Compound, System, Method, Remark, Result
low-density amorphous InGaZnO4 (4.75 g/cm³), "O atom (bonded to 2 In and 2 Zn; 3.25 Å from the defect) at interstitial H (charge +1; as a hydroxyl; nearest metals Zn at 2.5 Å, In at 2.6 Å, Zn at 2.6 Å, In at 2.8 Å and In at 3.0 Å)", HSE06 on r²SCAN geometries, such values missed their lab check; a learned potential made the glass, quadrupole coupling C_Q of ¹⁷O 3.12 MHz
a-In–Ga–Zn–O with cation ratio In:Ga:Zn = 2:1:1, "O atom (bonded to 3 In and 1 Zn; 3.83 Å from the defect) at interstitial H (charge +1; as a hydroxyl; nearest metals Ga at 2.5 Å, Zn at 2.6 Å, In at 2.7 Å, Zn at 2.8 Å and In at 3.0 Å)", LAK on r²SCAN geometries, "such values missed their lab check; a learned potential made the glass; includes a lasting rearrangement of the glass; the sign means little, as η is near 1", quadrupole coupling C_Q of ¹⁷O -1.65 MHz
amorphous In-Ga-Zn oxide (In:Ga:Zn = 3:1:2), "O atom (bonded to 2 In, 1 Ga and 1 Zn at 2.04 to 2.25 Å), defect-free, quenched sample 7", LAK on r²SCAN geometries, such values missed their lab check; a learned potential made the glass, quadrupole coupling C_Q of ¹⁷O 4.08 MHz
amorphous In-Ga-Zn oxide (In:Ga:Zn = 10:1:1), "O atom (bonded to 3 In and 1 Zn at 2.11 to 2.26 Å), defect-free, quenched sample 3", r2SCAN meta-GGA, "such values missed their lab check; a learned potential made the glass; the sign means little, as η is near 1", quadrupole coupling C_Q of ¹⁷O -2.72 MHz; field-gradient asymmetry η 1
In-Zn-O in the amorphous phase (In:Zn at. ratio 1:1), "O atom (bonded to 2 In and 2 Zn; 2.86 Å from the defect) at an O vacancy holding one H (charge +1; as H on metal; the missing O was bonded to 2 In and 1 Zn; nearest metals Zn at 1.9 Å, In at 1.9 Å, In at 2.1 Å, Zn at 3.4 Å and Zn at 3.5 Å)", r2SCAN meta-GGA, such values missed their lab check; a learned potential made the glass, quadrupole coupling C_Q of ¹⁷O -2.74 MHz; field-gradient asymmetry η 0.76
amorphous In-Ga-Zn oxide (In:Ga:Zn = 2:2:1), "O atom (bonded to 2 In and 2 Ga; to 2 In and 1 Ga without the defect; 2.44 Å from the defect) at interstitial H (charge -1; as H on metal; nearest metals Ga at 1.8 Å, In at 2.0 Å, In at 2.7 Å, In at 3.0 Å and Ga at 3.0 Å)", HSE06 on r²SCAN geometries, such values missed their lab check; a learned potential made the glass; usually not the lowest form at this charge, quadrupole coupling C_Q of ¹⁷O 2.85 MHz
amorphous In-Ga-Zn oxide (In:Ga:Zn = 4:2:3), "O atom (bonded to 2 Ga and 1 Zn; 3.70 Å from the defect) at interstitial H (charge -1; as a hydroxyl; nearest metals Zn at 2.3 Å, Ga at 2.5 Å, Zn at 2.6 Å, In at 2.8 Å and Zn at 2.9 Å)", HSE06 on r²SCAN geometries, "such values missed their lab check; a learned potential made the glass; it may ionize in a larger cell; metals trap two of the electrons, and in HSE06 such forms are almost never as stable as charge +1; includes a lasting rearrangement of the glass", quadrupole coupling C_Q of ¹⁷O 5.21 MHz
a-In–Ga–Zn–O with cation ratio In:Ga:Zn = 5:1:3, "O atom (bonded to 1 In and 2 Zn; to 2 In and 2 Zn without the defect; 3.71 Å from the defect) at an O vacancy holding two H (charge +2; as one H on metal and a hydroxyl; the missing O was bonded to 2 In and 1 Zn; nearest metals In at 2.0 Å, In at 2.1 Å, Zn at 2.3 Å, In at 3.2 Å and Zn at 3.3 Å)", HSE06 on r²SCAN geometries, such values missed their lab check; a learned potential made the glass, quadrupole coupling C_Q of ¹⁷O -3.75 MHz
a-In–Ga–Zn–O with cation ratio In:Ga:Zn = 1:4:1, "O atom (bonded to 2 Ga and 2 Zn at 1.95 to 2.02 Å), defect-free quenched configuration #2", HSE06 on r²SCAN geometries, such values missed their lab check; a learned potential made the glass, quadrupole coupling C_Q of ¹⁷O 3.15 MHz
amorphous In-Ga-Zn oxide (In:Ga:Zn = 2:3:1), "O atom (bonded to 2 In and 1 Ga at 1.86 to 2.20 Å), defect-free, quenched sample 1", r²SCAN with semicore states, "such values missed their lab check; a learned potential made the glass; the sign means little, as η is near 1", quadrupole coupling C_Q of ¹⁷O 4.36 MHz
amorphous-phase Ga2O3, "O atom (bonded to 3 Ga at 1.85 to 1.89 Å), defect-free quenched configuration #4", LAK on r²SCAN geometries, such values missed their lab check; a learned potential made the glass, quadrupole coupling C_Q of ¹⁷O 5.22 MHz
a-In–Ga–Zn–O with cation ratio In:Ga:Zn = 5:1:6, "O atom (bonded to 2 In and 2 Zn; 3.75 Å from the defect) at interstitial H (charge -1; as a hydroxyl; nearest metals Zn at 2.4 Å, Zn at 2.5 Å, Zn at 2.5 Å, Ga at 2.7 Å and In at 2.8 Å)", LAK on r²SCAN geometries, "such values missed their lab check; a learned potential made the glass; it may ionize in a larger cell; metals trap two of the electrons, and in HSE06 such forms are almost never as stable as charge +1; includes a lasting rearrangement of the glass", quadrupole coupling C_Q of ¹⁷O 1.39 MHz
amorphous Ga-Zn oxide (Ga:Zn = 1:1), "O atom (bonded to 1 Ga and 2 Zn at 1.81 to 1.95 Å), defect-free, quenched sample 1", HSE06 on r²SCAN geometries, "such values missed their lab check; a learned potential made the glass; the sign means little, as η is near 1", quadrupole coupling C_Q of ¹⁷O 4.76 MHz
In-Zn-O in the amorphous phase (In:Zn at. ratio 2:1), "O atom (bonded to 2 In and 2 Zn; 2.83 Å from the defect) at an O vacancy holding two H (charge 0; as two H on metals; the missing O was bonded to 2 In and 2 Zn; nearest metals In at 2.1 Å, Zn at 2.2 Å, Zn at 2.3 Å, In at 2.3 Å and Zn at 3.3 Å)", HSE06 on r²SCAN geometries, such values missed their lab check; a learned potential made the glass, quadrupole coupling C_Q of ¹⁷O -1.59 MHz
a-In–Ga–Zn–O with cation ratio In:Ga:Zn = 1:3:2, "O atom (bonded to 2 Ga and 1 Zn; 3.90 Å from the defect) at interstitial H (charge +1; as a hydroxyl; nearest metals Zn at 2.4 Å, Zn at 2.5 Å, Ga at 2.6 Å, Zn at 2.7 Å and In at 2.7 Å)", LAK on r²SCAN geometries, such values missed their lab check; a learned potential made the glass, quadrupole coupling C_Q of ¹⁷O 4.87 MHz
a-In–Ga–Zn–O with cation ratio In:Ga:Zn = 1:1:4, "O atom (bonded to 2 Ga and 2 Zn; 3.02 Å from the defect) at an O vacancy holding one H (charge +1; as H on metal; the missing O was bonded to 1 In, 1 Ga and 2 Zn; nearest metals Ga at 1.9 Å, Zn at 2.0 Å, In at 2.5 Å, Zn at 2.6 Å and Zn at 3.3 Å)", r2SCAN meta-GGA, such values missed their lab check; a learned potential made the glass, quadrupole coupling C_Q of ¹⁷O -2.17 MHz; field-gradient asymmetry η 0.67